Relaxed structures from a DFT study of a Si dangling bond (backed by two Si and one O) near the interface of SiO2 on Si(001)

They can include metastable forms and reference structures, such as a clean host or a free molecule. Learned potentials proposed many of the starting structures, and made any amorphous part.

A reaction's end (H8NO86Si166, net moment 1 μB), relaxed in r2SCAN:
261
Lattice="12.1738 0 0 0 12.1738 0 -0.3008 0.1299 29.8115" pbc="T T T"
O 5.97 6.075 0.091
Si 9.35 11.254 0.113
O 3.802 1.399 0.196
Si 2.455 8.957 0.403
Si 2.254 0.931 0.537
O 10.409 10.092 0.47
Si 4.482 5.56 0.636
Si 11.724 7.683 0.625
Si 7.105 10.573 0.627
Si 5.279 1.931 0.69
Si 11.9 3.913 0.725
Si 7.456 6.621 0.668
Si 9.552 3.29 0.885
O 9.875 0.313 1.004
Si 2.315 10.989 1.676
Si 3.512 7.346 1.819
Si 6.104 0.09 1.918
Si 1.109 2.441 1.944
Si 7.196 8.594 1.926
Si 10.902 9.436 1.917
Si 8.407 4.97 2.031
Si 12.096 5.873 1.974
Si 4.814 3.743 2.065
Si 9.654 1.403 2.212
Si 4.165 11.568 3.141
Si 5.318 8.015 3.235
Si 0.506 10.424 3.158
Si 2.911 3.147 3.31
Si 1.756 6.647 3.252
Si 9.032 9.099 3.324
Si 7.797 0.696 3.427
Si 11.573 1.791 3.444
Si 6.635 4.291 3.406
Si 10.242 5.561 3.381
Si 1.115 8.556 4.537
Si 3.536 1.227 4.559
Si 5.983 6.186 4.639
Si 4.743 9.81 4.624
Si 10.869 3.686 4.69
Si 2.355 4.924 4.718
Si 8.432 10.968 4.664
Si 12.115 12.117 4.718
Si 7.196 2.488 4.785
Si 9.642 7.35 4.754
Si 1.77 0.617 6.014
Si 5.322 1.84 6.017
Si 0.512 4.313 6.045
Si 4.191 5.536 6.035
Si 11.512 7.979 6.014
Si 2.921 9.162 5.967
Si 6.585 10.374 6.007
Si 10.251 11.563 6.043
Si 9.055 3.079 6.076
Si 7.79 6.742 6.056
Si 9.658 1.235 7.394
Si 1.132 2.462 7.365
Si 4.764 3.683 7.374
Si 8.418 4.91 7.409
Si 12.09 6.145 7.386
Si 3.556 7.361 7.371
Si 7.193 8.566 7.404
Si 10.868 9.762 7.416
Si 2.347 10.973 7.373
Si 5.975 12.2 7.373
Si 7.81 0.643 8.731
Si 11.482 1.864 8.742
Si 2.946 3.085 8.737
Si 10.259 5.529 8.745
Si 1.74 6.736 8.744
Si 4.16 11.579 8.742
Si 6.586 4.278 8.752
Si 5.376 7.944 8.763
Si 9.029 9.151 8.77
Si 0.522 10.401 8.753
Si -0.085 0.059 10.116
Si 3.549 1.251 10.09
Si 7.218 2.463 10.11
Si 10.885 3.701 10.102
Si 2.36 4.908 10.109
Si 5.973 6.098 10.129
Si 9.624 7.311 10.134
Si 1.113 8.558 10.093
Si 4.771 9.77 10.115
Si 8.42 11.002 10.1
Si 5.377 1.852 11.443
Si 2.938 9.143 11.447
Si 10.246 11.63 11.45
Si 1.736 0.667 11.481
Si 9.047 3.109 11.456
Si 0.554 4.285 11.465
Si 4.158 5.5 11.518
Si 7.798 6.683 11.504
Si 11.468 7.931 11.453
Si 6.594 10.401 11.461
Si 5.978 0.056 12.827
Si 9.668 1.304 12.809
Si 4.792 3.642 12.845
Si -0.042 6.111 12.805
Si 7.165 8.55 12.785
Si 10.817 9.771 12.769
Si 2.325 10.97 12.771
Si 1.178 2.493 12.888
Si 8.431 4.867 12.914
Si 3.526 7.351 12.857
Si 8.976 9.186 14.121
Si 0.487 10.321 14.091
Si 4.13 11.559 14.147
Si 7.814 0.762 14.153
Si 11.479 1.923 14.203
Si 10.345 5.517 14.176
Si 5.364 7.98 14.183
Si 3.039 3.017 14.293
Si 6.562 4.232 14.278
Si 1.729 6.697 14.252
Si 9.7 7.389 15.443
Si 8.314 11.062 15.415
Si -0.084 12.182 15.403
Si 5.97 6.162 15.506
Si 3.575 1.114 15.643
Si 10.92 3.729 15.629
Si 2.503 4.898 15.609
Si 1.05 8.546 15.561
Si 4.759 9.786 15.572
Si 7.141 2.394 15.745
Si 10.285 11.354 16.585
Si 7.931 6.58 16.675
Si 1.762 0.112 16.825
Si 2.813 9.368 16.838
Si 6.418 10.936 16.796
Si 8.881 3.568 16.858
Si 0.681 4.328 16.926
Si 11.253 8.427 16.875
Si 5.537 1.053 17.004
Si 4.298 5.583 17.035
O 8.282 5.06 17.198
O 10.733 9.941 17.256
O 2.292 10.832 17.363
O 0.41 5.783 17.614
H 4.784 4.372 17.766
O 7.836 7.616 17.939
O 1.18 0.763 18.221
H 9.714 1.051 18.208
O 1.02 3.354 18.207
O 3.046 8.441 18.188
O 6.937 10.181 18.189
N 10.026 12.245 18.24
O 9.266 3.059 18.401
O 11.334 7.839 18.403
Si 4.133 7.324 18.663
Si 11.707 6.339 18.845
Si 7.026 8.685 18.824
H 9.346 11.725 18.804
H 10.901 12.234 18.77
O 10.37 5.451 18.975
O 5.521 8.121 18.973
Si 1.561 2.094 19.053
Si 4.602 1.342 19.196
O 3.17 2.157 19.237
Si 9.659 4.139 19.575
O 4.344 12.015 19.808
O 3.709 6.747 20.149
O 5.602 2.148 20.194
O 0.396 6.318 20.19
O 7.839 8.825 20.216
O 8.369 4.613 20.392
O 0.765 1.981 20.464
O 10.734 3.411 20.504
H 2.134 11.021 20.575
O 6.056 5.725 20.779
Si 3.463 11.397 21.049
O 10.574 0.881 21.129
O 7.986 1.473 21.067
H 2.4 7.937 21.096
O 8.727 11.165 21.087
Si 11.526 2.216 21.21
Si 4.704 6.374 21.394
Si 6.533 2.041 21.51
Si 7.259 4.93 21.502
Si 8.117 9.717 21.535
Si 9.092 0.456 21.669
Si 0.519 6.943 21.671
O 4.196 10.102 21.684
O 1.708 8.031 21.76
O 11.304 7.67 22.049
O 6.726 3.527 22.119
O 3.342 0.366 22.194
O 5.094 7.716 22.197
O 3.999 5.264 22.329
O 6.717 9.869 22.31
O 9.198 9.079 22.527
O 5.857 1.081 22.634
Si 5.237 9.277 22.591
O 11.755 2.655 22.741
O 0.744 5.678 22.653
O 7.784 5.855 22.724
Si 4.327 1.147 23.204
O 3.898 2.699 23.153
O 9.957 4.583 23.205
Si 10.385 8.255 23.228
O 9.01 0.537 23.273
Si 3.865 4.244 23.581
Si 8.935 5.665 23.849
Si 10.978 3.524 23.873
O 9.718 7.054 24.094
Si 1.059 5.311 24.188
O 11.287 9.158 24.228
O 4.984 9.443 24.188
O 2.436 4.497 24.277
O 11.283 0.25 24.457
Si 9.832 0.94 24.606
O 4.233 0.463 24.673
O 5.028 4.518 24.678
O 10.066 2.53 24.757
O -0.109 4.329 24.754
O 1.13 6.672 25.034
O 1.685 12.003 24.953
O 4.796 7.06 25.114
O 8.346 5.128 25.243
Si 5.428 8.511 25.446
O 7.054 8.495 25.593
Si 0.211 12.17 25.604
Si 11.168 9.389 25.84
Si 3.075 12.284 25.755
O 9.044 0.44 25.894
Si 4.926 5.631 25.855
O 9.574 9.437 26.085
O -0.257 10.765 26.298
Si 1.107 7.385 26.485
O 2.251 8.53 26.496
O 0.303 1.334 26.553
O 11.852 8.146 26.637
Si 8.06 9.269 26.615
O 2.897 1.404 26.721
Si 7.727 5.085 26.734
O 3.645 5.273 26.749
O 6.257 5.755 26.749
O 3.304 11.01 26.714
O 7.434 10.754 26.804
O 4.809 8.978 26.871
O 7.441 3.56 27.168
Si 8.253 12.096 27.186
Si 3.315 9.486 27.252
Si 1.547 1.938 27.454
O 1.739 3.559 27.603
O 1.365 6.217 27.595
O 7.248 1.044 27.742
O 8.72 5.886 27.735
Si 2.461 5.017 27.811
O 8.159 8.476 28.014
Si 7.267 2.525 28.393
O 9.303 11.73 28.355
Si 8.73 7.155 28.785
O 3.011 9.392 28.838
O 1.259 1.215 28.874
H -0.174 4.28 29.127
O 5.873 2.622 29.227
H 6.025 10.491 29.189
O 8.546 2.804 29.332
O 3.156 5.161 29.265
O 10.262 7.427 29.306
O 0.661 8.463 29.798

A reaction's end (H8NO86Si166, net moment 1 μB), relaxed in r2SCAN:
261
Lattice="12.1738 0 0 0 12.1738 0 -0.3008 0.1299 29.8115" pbc="T T T"
O 5.975 6.068 0.098
Si 9.362 11.245 0.111
O 3.81 1.384 0.207
Si 2.466 8.948 0.403
Si 2.259 0.92 0.536
O 10.42 10.084 0.475
Si 4.486 5.551 0.633
Si 11.734 7.675 0.629
Si 7.117 10.562 0.626
Si 5.287 1.917 0.697
Si 11.909 3.905 0.723
Si 7.461 6.617 0.674
Si 9.561 3.28 0.888
O 9.883 0.301 1.009
Si 2.324 10.979 1.678
Si 3.521 7.337 1.82
Si 6.114 0.076 1.92
Si 1.115 2.432 1.942
Si 7.204 8.587 1.932
Si 10.911 9.428 1.92
Si 8.415 4.962 2.03
Si 12.105 5.864 1.976
Si 4.821 3.734 2.065
Si 9.663 1.391 2.214
Si 4.174 11.556 3.142
Si 5.326 8.006 3.238
Si 0.516 10.414 3.16
Si 2.918 3.137 3.309
Si 1.767 6.637 3.253
Si 9.042 9.09 3.327
Si 7.805 0.685 3.428
Si 11.583 1.78 3.443
Si 6.644 4.28 3.405
Si 10.25 5.552 3.379
Si 1.125 8.545 4.537
Si 3.546 1.217 4.556
Si 5.993 6.175 4.636
Si 4.751 9.801 4.625
Si 10.877 3.676 4.686
Si 2.365 4.913 4.716
Si 8.442 10.958 4.664
Si -0.048 12.107 4.716
Si 7.205 2.478 4.782
Si 9.654 7.339 4.754
Si 1.78 0.605 6.011
Si 5.331 1.83 6.014
Si 0.52 4.303 6.039
Si 4.201 5.524 6.032
Si 11.523 7.967 6.014
Si 2.929 9.152 5.968
Si 6.594 10.365 6.006
Si 10.261 11.554 6.039
Si 9.065 3.069 6.071
Si 7.802 6.732 6.052
Si 9.668 1.225 7.391
Si 1.141 2.452 7.358
Si 4.776 3.672 7.374
Si 8.429 4.899 7.404
Si -0.073 6.131 7.385
Si 3.565 7.348 7.37
Si 7.205 8.555 7.402
Si 10.879 9.754 7.41
Si 2.356 10.963 7.376
Si 5.982 12.191 7.373
Si 7.82 0.633 8.726
Si 11.494 1.853 8.733
Si 2.953 3.075 8.728
Si 6.601 4.266 8.749
Si 10.269 5.518 8.74
Si 1.753 6.721 8.744
Si 4.169 11.57 8.743
Si 5.387 7.93 8.756
Si 9.042 9.144 8.763
Si 0.529 10.39 8.752
Si -0.078 0.051 10.11
Si 3.552 1.247 10.085
Si 7.229 2.452 10.105
Si 10.895 3.687 10.096
Si 2.374 4.891 10.107
Si 5.989 6.086 10.124
Si 9.64 7.305 10.123
Si 1.121 8.544 10.087
Si 4.783 9.755 10.103
Si 8.431 10.994 10.095
Si 5.383 1.845 11.434
Si 2.95 9.129 11.432
Si 6.603 10.385 11.45
Si 10.255 11.626 11.449
Si 1.739 0.659 11.479
Si 9.06 3.093 11.454
Si 0.564 4.27 11.462
Si 4.178 5.481 11.515
Si 7.817 6.684 11.493
Si 11.476 7.926 11.454
Si 9.669 1.292 12.821
Si -0.03 6.096 12.799
Si 3.539 7.335 12.841
Si 7.192 8.546 12.785
Si 10.828 9.769 12.763
Si 2.333 10.953 12.755
Si 5.971 12.213 12.802
Si 1.171 2.482 12.892
Si 4.819 3.625 12.862
Si 8.453 4.866 12.892
Si 7.799 0.714 14.123
Si 8.989 9.208 14.122
Si 0.507 10.318 14.075
Si 4.128 11.549 14.129
Si 11.483 1.89 14.223
Si 10.357 5.499 14.167
Si 1.746 6.682 14.236
Si 5.374 7.972 14.156
Si 3.042 3.007 14.283
Si 6.613 4.239 14.263
Si 9.732 7.395 15.398
Si -0.106 12.131 15.413
Si 5.985 6.16 15.489
Si 1.07 8.532 15.533
Si 4.771 9.774 15.543
Si 8.353 11.068 15.454
Si 3.563 1.101 15.626
Si 10.91 3.715 15.638
Si 2.502 4.883 15.604
Si 7.279 2.222 15.922
Si 7.945 6.667 16.636
H 8.272 1.31 16.709
Si 10.28 11.431 16.726
Si 1.756 0.091 16.808
Si 11.274 8.431 16.846
Si 2.832 9.347 16.814
Si 6.406 10.94 16.783
Si 8.889 3.668 16.937
Si 0.675 4.314 16.932
Si 5.488 1.031 17.008
Si 4.31 5.565 17.017
O 8.325 5.178 17.197
O 10.737 9.922 17.161
O 2.316 10.812 17.323
O 0.404 5.765 17.618
H 4.799 4.34 17.721
O 7.853 7.746 17.855
N 10.102 0.267 18.074
O 1.245 0.743 18.219
O 1.028 3.331 18.19
O 3.072 8.42 18.161
O 6.825 10.219 18.216
O 11.39 7.865 18.376
H 9.215 0.491 18.492
O 9.22 3.204 18.472
H 10.864 0.384 18.725
Si 4.146 7.296 18.655
Si 7.012 8.725 18.815
Si 11.75 6.378 18.86
O 5.544 8.065 18.965
Si 1.57 2.08 19.052
O 10.399 5.538 19.075
Si 4.59 1.333 19.21
O 3.179 2.178 19.253
Si 9.684 4.217 19.653
O 4.314 12.013 19.823
O 3.713 6.72 20.135
O 5.611 2.133 20.189
O 0.492 6.391 20.173
O 7.826 8.841 20.204
O 0.77 1.974 20.459
O 10.771 3.445 20.53
O 8.42 4.694 20.505
H 2.119 11.002 20.605
O 6.06 5.727 20.817
O 7.992 1.475 21.066
H 2.408 8.049 21.149
Si 3.449 11.389 21.068
O 10.581 0.896 21.155
Si 11.536 2.22 21.214
O 8.719 11.159 21.155
Si 4.689 6.362 21.399
Si 6.54 2.032 21.508
Si 8.117 9.706 21.54
Si 7.253 4.94 21.565
Si 9.099 0.459 21.67
Si 0.566 6.954 21.681
O 4.197 10.099 21.696
O 1.749 8.039 21.85
O 6.718 3.517 22.126
O 11.332 7.647 22.053
O 3.331 0.354 22.215
O 5.053 7.705 22.21
O 3.984 5.247 22.329
O 6.718 9.825 22.329
O 9.195 9.021 22.509
O 5.855 1.069 22.628
O 0.777 5.666 22.639
Si 5.23 9.262 22.601
O 11.78 2.658 22.75
O 7.74 5.844 22.819
Si 4.332 1.136 23.209
O 3.899 2.686 23.166
O 9.952 4.569 23.21
Si 10.396 8.232 23.218
O 9.008 0.573 23.281
Si 3.868 4.232 23.584
Si 10.992 3.523 23.873
Si 8.948 5.653 23.88
O 9.745 7.036 24.105
Si 1.075 5.309 24.179
O 11.286 9.153 24.218
O 4.979 9.433 24.2
O 2.446 4.487 24.297
O 11.285 0.24 24.459
Si 9.841 0.947 24.606
O 4.246 0.453 24.682
O 5.039 4.511 24.675
O 10.099 2.532 24.78
O -0.104 4.347 24.752
O 1.153 6.677 25.018
O 1.694 11.995 24.957
O 4.799 7.051 25.133
O 8.404 5.109 25.29
Si 5.432 8.503 25.453
O 7.059 8.484 25.598
Si 0.216 12.159 25.601
Si 11.177 9.378 25.828
Si 3.084 12.277 25.756
O 9.054 0.446 25.9
Si 4.942 5.616 25.857
O 9.584 9.424 26.089
O -0.248 10.752 26.294
Si 1.121 7.379 26.472
O 2.261 8.527 26.502
O 0.309 1.32 26.558
O 11.863 8.134 26.627
Si 8.07 9.257 26.613
O 2.905 1.396 26.726
O 6.277 5.741 26.748
O 3.311 11.006 26.724
Si 7.744 5.066 26.756
O 3.672 5.246 26.763
O 7.449 10.743 26.809
O 4.82 8.973 26.882
O 7.446 3.542 27.183
Si 8.267 12.087 27.184
Si 3.325 9.481 27.255
Si 1.552 1.927 27.452
O 1.743 3.548 27.611
O 1.38 6.207 27.581
O 7.255 1.023 27.759
Si 2.471 5.005 27.807
O 8.723 5.86 27.779
O 8.168 8.462 28.015
Si 7.275 2.505 28.402
O 9.318 11.721 28.357
Si 8.736 7.149 28.796
O 3.022 9.386 28.843
O 1.266 1.206 28.877
H -0.166 4.274 29.126
O 5.884 2.608 29.239
H 6.032 10.475 29.192
O 8.555 2.783 29.344
O 3.154 5.155 29.271
O 10.269 7.421 29.318
O 0.671 8.455 29.807

A reaction's end (H8NO86Si166, net moment 1 μB), relaxed in HSE06:
261
Lattice="12.1738 0 0 0 12.1738 0 -0.3008 0.1299 29.8115" pbc="T T T"
O 0.959 8.337 0.021
O 5.973 6.087 0.121
Si 9.356 11.267 0.137
O 3.808 1.388 0.237
Si 2.451 8.961 0.42
O 10.42 10.119 0.508
Si 2.259 0.931 0.567
Si 4.485 5.568 0.647
Si 11.718 7.691 0.65
Si 5.287 1.926 0.714
Si 7.457 6.629 0.694
Si 7.115 10.578 0.656
Si 11.899 3.917 0.763
Si 9.552 3.303 0.922
O 9.86 0.338 1.016
Si 2.317 10.989 1.701
Si 3.512 7.351 1.833
Si 6.107 0.088 1.946
Si 10.904 9.443 1.943
Si 1.11 2.442 1.971
Si 12.093 5.882 2
Si 7.199 8.6 1.951
Si 4.815 3.747 2.074
Si 8.407 4.982 2.06
Si 9.65 1.41 2.236
Si 5.316 8.018 3.25
Si 0.511 10.424 3.181
Si 4.167 11.567 3.16
Si 2.915 3.152 3.324
Si 1.758 6.651 3.268
Si 9.034 9.101 3.346
Si 6.632 4.295 3.422
Si 10.243 5.568 3.404
Si 7.797 0.698 3.451
Si 11.574 1.789 3.461
Si 3.537 1.23 4.568
Si 5.981 6.19 4.65
Si 1.119 8.556 4.553
Si 4.743 9.811 4.639
Si 10.869 3.687 4.7
Si 2.356 4.927 4.729
Si 8.433 10.969 4.681
Si 12.115 12.116 4.734
Si 7.194 2.492 4.799
Si 9.643 7.354 4.774
Si 1.771 0.62 6.021
Si 5.32 1.841 6.025
Si 4.191 5.539 6.044
Si 11.515 7.982 6.026
Si 2.921 9.163 5.979
Si 6.585 10.374 6.018
Si 9.055 3.082 6.083
Si 0.512 4.315 6.051
Si 7.788 6.743 6.064
Si 10.251 11.564 6.055
Si 9.656 1.237 7.398
Si 1.131 2.463 7.368
Si 4.763 3.684 7.377
Si 8.417 4.911 7.413
Si 12.09 6.145 7.39
Si 3.555 7.362 7.378
Si 7.191 8.566 7.41
Si 10.868 9.763 7.424
Si 2.347 10.975 7.377
Si 5.974 12.202 7.377
Si 7.809 0.645 8.731
Si 11.481 1.866 8.741
Si 2.945 3.085 8.736
Si 10.259 5.53 8.745
Si 1.739 6.735 8.745
Si 4.159 11.581 8.743
Si 6.585 4.278 8.751
Si 5.376 7.944 8.765
Si 9.028 9.15 8.772
Si 0.522 10.404 8.755
Si -0.087 0.062 10.112
Si 3.547 1.252 10.085
Si 7.216 2.465 10.106
Si 10.883 3.702 10.098
Si 2.359 4.908 10.105
Si 5.972 6.096 10.125
Si 9.622 7.309 10.13
Si 1.111 8.559 10.087
Si 4.77 9.772 10.111
Si 8.419 11.004 10.094
Si 5.375 1.853 11.435
Si 9.046 3.109 11.447
Si 11.466 7.931 11.443
Si 2.937 9.143 11.436
Si 10.245 11.633 11.441
Si 1.733 0.669 11.472
Si 0.552 4.284 11.457
Si 4.157 5.498 11.509
Si 7.796 6.68 11.496
Si 6.593 10.403 11.451
Si 5.979 0.058 12.815
Si 9.665 1.305 12.797
Si 4.788 3.642 12.834
Si -0.044 6.11 12.789
Si 3.524 7.35 12.842
Si 7.163 8.55 12.766
Si 10.816 9.772 12.753
Si 2.323 10.97 12.753
Si 1.176 2.494 12.878
Si 8.426 4.864 12.903
Si 7.812 0.766 14.14
Si 8.973 9.189 14.098
Si 0.487 10.317 14.07
Si 4.128 11.561 14.124
Si 11.476 1.922 14.187
Si 10.343 5.515 14.156
Si 1.726 6.694 14.232
Si 5.362 7.98 14.159
Si 3.036 3.018 14.281
Si 6.556 4.228 14.266
Si 9.696 7.39 15.412
Si 8.312 11.063 15.391
Si -0.082 12.178 15.377
Si 5.966 6.163 15.482
Si 1.051 8.543 15.537
Si 4.755 9.787 15.538
Si 3.572 1.109 15.619
Si 10.916 3.729 15.609
Si 2.497 4.901 15.592
Si 7.131 2.392 15.732
Si 7.928 6.585 16.646
Si 10.289 11.344 16.556
Si 1.763 0.103 16.8
Si 8.873 3.574 16.836
Si 11.252 8.418 16.841
Si 2.817 9.364 16.809
Si 6.41 10.935 16.76
Si 0.678 4.321 16.908
Si 5.525 1.042 16.985
Si 4.297 5.582 17.008
O 8.278 5.066 17.163
O 10.738 9.932 17.22
O 2.296 10.825 17.329
O 0.402 5.763 17.615
H 4.78 4.369 17.733
O 7.838 7.626 17.904
O 1.184 0.749 18.197
H 9.727 1.035 18.176
O 1.029 3.331 18.168
O 3.062 8.435 18.151
O 6.921 10.177 18.151
N 10.047 12.235 18.21
O 9.249 3.066 18.377
O 11.323 7.827 18.365
Si 4.141 7.319 18.637
H 10.932 12.231 18.721
Si 11.691 6.335 18.829
Si 7.025 8.689 18.792
H 9.382 11.714 18.785
O 5.53 8.109 18.944
Si 1.56 2.08 19.027
O 10.357 5.447 18.965
Si 4.591 1.317 19.19
O 3.167 2.143 19.22
Si 9.648 4.135 19.558
O 4.312 12.003 19.814
O 3.722 6.746 20.125
O 5.606 2.106 20.181
O 0.365 6.328 20.181
O 7.839 8.845 20.181
O 0.75 1.971 20.431
O 8.368 4.606 20.39
O 10.721 3.393 20.473
H 2.117 11.01 20.615
O 6.069 5.738 20.778
O 10.567 0.876 21.13
O 7.979 1.458 21.093
H 2.393 7.925 21.056
O 8.726 11.161 21.096
Si 3.45 11.394 21.071
Si 11.518 2.209 21.188
Si 4.707 6.374 21.377
Si 6.522 2.026 21.508
Si 7.257 4.92 21.497
Si 8.111 9.71 21.516
Si 9.092 0.447 21.683
Si 0.509 6.966 21.652
O 1.693 8.057 21.702
O 4.193 10.11 21.709
O 11.305 7.692 22.049
O 6.705 3.519 22.09
O 3.336 0.368 22.209
O 5.071 7.712 22.194
O 4.005 5.254 22.298
O 6.711 9.846 22.29
O 9.184 9.063 22.505
O 5.843 1.086 22.644
O 0.755 5.712 22.64
Si 5.234 9.268 22.595
O 11.753 2.662 22.712
O 7.778 5.819 22.735
Si 4.317 1.153 23.217
O 3.89 2.703 23.16
O 9.961 4.58 23.207
Si 10.37 8.255 23.221
O 9.029 0.525 23.287
Si 3.868 4.253 23.562
Si 10.99 3.523 23.856
Si 8.935 5.653 23.854
O 9.705 7.05 24.075
Si 1.066 5.328 24.167
O 11.255 9.16 24.231
O 5.003 9.43 24.192
O 2.444 4.523 24.253
O 11.296 0.256 24.479
Si 9.846 0.941 24.617
O 4.224 0.476 24.688
O 10.086 2.53 24.746
O -0.091 4.331 24.722
O 5.029 4.537 24.656
O 1.136 6.677 25.029
O 1.686 12.006 24.975
O 4.795 7.066 25.148
O 8.369 5.126 25.26
Si 5.429 8.516 25.467
O 7.051 8.508 25.63
Si 0.215 12.165 25.628
Si 3.074 0.116 25.773
Si 11.164 9.381 25.844
O 9.06 0.455 25.91
Si 4.929 5.623 25.854
O 9.576 9.424 26.114
O -0.259 10.754 26.3
Si 1.116 7.382 26.481
O 2.252 8.531 26.508
O 0.31 1.316 26.59
O 11.861 8.139 26.628
Si 8.063 9.277 26.644
O 2.899 1.402 26.745
Si 7.738 5.086 26.745
O 3.66 5.235 26.749
O 6.264 5.738 26.739
O 3.298 11.013 26.728
O 7.455 10.768 26.823
O 4.801 8.993 26.882
O 7.457 3.568 27.197
Si 8.274 12.108 27.204
Si 3.307 9.492 27.266
Si 1.552 1.933 27.482
O 1.743 3.554 27.629
O 1.384 6.209 27.581
O 8.712 5.904 27.749
O 7.276 1.059 27.762
Si 2.475 5.01 27.815
O 8.157 8.488 28.044
Si 7.28 2.534 28.421
O 9.312 11.735 28.379
Si 8.727 7.164 28.805
O 2.997 9.399 28.85
O 1.271 1.22 28.905
H -0.18 4.278 29.163
H 6.034 10.496 29.221
O 5.885 2.606 29.251
O 3.169 5.18 29.265
O 10.254 7.434 29.335
O 8.546 2.832 29.367
